Simulation summary

When Be₁₃C₅N₂ in P4/mmm is calculated with r2SCAN, the density is 2.34 g/cm³, the energy above competing phases is 33 meV/atom and the cohesive energy is 5.33 eV/atom. We ran r2SCAN on Dy₂CF₂ in P3̄m1 and found that its density is 8.55 g/cm³ and its energy above competing phases is -98 meV/atom.